First-principles data

- CuLuO3 (Pm-3m, cubic), lattice fixed to that of LaCuO3: PBEsol Poisson's ratio (Voigt–Reuss–Hill average) 0.301, polycrystalline longitudinal elastic wave velocity v_l 5.148 km/s, aggregate shear-wave velocity V_S 2.748 km/s, Debye characteristic temperature from elastic data 409.0 K